Relaxed structures from a DFT study of these cases:
- a 2-atom Pd cluster on bare Si(100), with buckled dimers (p(2×2))
- a single Pd adatom on bare Si(100), with buckled dimers (p(2×2))
- a 3-atom Pd cluster on bare Si(100), with buckled dimers (p(2×2))
- a 4-atom Pd cluster on bare Si(100), with buckled dimers (p(2×2))
- a 5-atom Pd cluster on bare Si(100), with buckled dimers (p(2×2))
- a 6-atom Pd cluster on bare Si(100), with buckled dimers (p(2×2))

They can include metastable forms and reference structures, such as a clean host or a free molecule. Learned potentials proposed many of the starting structures, and made any amorphous part.

A slab (H16Pd6Si56), relaxed in PBEsol with the first 32 atoms held:
78
Lattice="10.8715 0 0 0 10.8715 0 0 0 27.7" pbc="T T F"
H 0.814 0.798 2.007
H 6.227 0.815 2
H 1.92 1.904 2.007
H 7.338 1.927 2
H 3.515 3.532 2.007
H 8.969 3.509 2
H 4.622 4.638 2.007
H 10.08 4.621 2
H 6.25 6.233 2.007
H 0.791 6.251 2
H 7.356 7.34 2.007
H 1.903 7.362 2
H 3.533 8.945 2
H 8.951 8.968 2.007
H 4.644 10.056 2
H 10.057 10.074 2.007
Si 0 0 2.928
Si 5.436 0 2.928
Si 2.718 2.718 2.928
Si 8.154 2.718 2.928
Si 0 5.436 2.928
Si 5.436 5.436 2.928
Si 2.718 8.154 2.928
Si 8.154 8.154 2.928
Si 4.077 1.359 4.287
Si 9.513 1.359 4.287
Si 1.359 4.077 4.287
Si 6.795 4.077 4.287
Si 4.077 6.795 4.287
Si 9.513 6.795 4.287
Si 1.359 9.513 4.287
Si 6.795 9.513 4.287
Si 5.437 2.69 5.611
Si 10.858 2.752 5.625
Si 2.696 5.474 5.647
Si 8.148 5.462 5.627
Si 2.761 10.825 5.64
Si 8.152 10.862 5.618
Si 0.027 8.111 5.663
Si 5.409 8.187 5.689
Si 1.371 1.338 6.875
Si 4.074 4.075 6.899
Si 9.481 9.463 6.941
Si 6.778 1.325 6.977
Si 9.53 4.149 6.995
Si 6.801 6.818 6.995
Si 1.408 6.829 7.134
Si 4.034 9.495 7.168
Si 2.654 2.754 8.206
Si 5.471 5.364 8.246
Si 0.073 10.787 8.167
Si 8.173 2.707 8.25
Si 5.444 0.026 8.446
Si 8.137 8.173 8.385
Si 10.845 5.504 8.461
Si 2.701 8.16 8.652
Si 9.541 1.245 9.423
Si 6.847 4.04 9.633
Si 1.222 3.825 9.781
Si 4.109 6.493 9.761
Si 9.726 7.135 9.841
Si 6.705 9.402 9.916
Si 1.204 9.66 9.869
Si 3.854 1.827 10.016
Pd 9.931 4.547 10.544
Pd 5.932 0.905 10.558
Si 1.695 1.043 10.601
Si 7.772 6.058 10.603
Si 3.352 4.321 10.659
Si 8.723 10.308 10.722
Si 5.965 7.452 11.003
Si 10.793 2.358 11.326
Si 5.462 3.184 11.433
Si 10.463 8.769 11.404
Pd 8.542 1.69 11.518
Pd 4.938 5.488 11.901
Pd 7.546 4.214 11.984
Pd 6.393 1.953 13.059

A slab (H16Pd6Si56), relaxed in rev-vdW-DF2 with the first 32 atoms held:
78
Lattice="10.8715 0 0 0 10.8715 0 0 0 27.7" pbc="T T F"
H 0.814 0.798 2.007
H 6.227 0.815 2
H 1.92 1.904 2.007
H 7.338 1.927 2
H 3.515 3.532 2.007
H 8.969 3.509 2
H 4.622 4.638 2.007
H 10.08 4.621 2
H 6.25 6.233 2.007
H 0.791 6.251 2
H 7.356 7.34 2.007
H 1.903 7.362 2
H 3.533 8.945 2
H 8.951 8.968 2.007
H 4.644 10.056 2
H 10.057 10.074 2.007
Si 0 0 2.928
Si 5.436 0 2.928
Si 2.718 2.718 2.928
Si 8.154 2.718 2.928
Si 0 5.436 2.928
Si 5.436 5.436 2.928
Si 2.718 8.154 2.928
Si 8.154 8.154 2.928
Si 4.077 1.359 4.287
Si 9.513 1.359 4.287
Si 1.359 4.077 4.287
Si 6.795 4.077 4.287
Si 4.077 6.795 4.287
Si 9.513 6.795 4.287
Si 1.359 9.513 4.287
Si 6.795 9.513 4.287
Si 5.439 2.692 5.633
Si 10.867 2.746 5.648
Si 8.154 5.451 5.642
Si 8.145 10.866 5.635
Si 2.698 5.463 5.662
Si 0.032 8.111 5.667
Si 5.407 8.188 5.69
Si 2.747 10.845 5.658
Si 1.381 1.359 6.946
Si 4.075 4.074 6.942
Si 9.505 9.479 6.948
Si 6.765 1.319 7.018
Si 9.529 4.13 7.028
Si 6.802 6.822 6.997
Si 1.404 6.817 7.144
Si 4.027 9.5 7.16
Si 0.059 10.808 8.227
Si 2.719 2.727 8.31
Si 8.163 2.7 8.3
Si 5.447 5.408 8.273
Si 8.179 8.155 8.371
Si 5.417 0.009 8.498
Si 10.857 5.481 8.5
Si 2.695 8.175 8.645
Si 9.526 1.251 9.512
Si 6.812 4.059 9.635
Si 1.289 3.895 9.815
Si 4.153 6.624 9.814
Si 4 1.544 9.947
Si 9.7 7.092 9.884
Si 6.719 9.323 9.875
Si 1.179 9.593 9.909
Pd 6.194 0.697 10.698
Si 1.872 0.843 10.716
Pd 9.972 4.545 10.676
Si 7.747 6.047 10.682
Si 3.26 4.649 10.805
Si 8.674 10.327 10.817
Si 5.981 7.51 11.177
Si 0.091 2.29 11.254
Si 5.29 3.163 11.254
Si 10.423 8.727 11.468
Pd 8.687 1.696 11.724
Pd 7.482 4.168 11.992
Pd 4.959 5.52 12.083
Pd 6.163 2.059 13.036
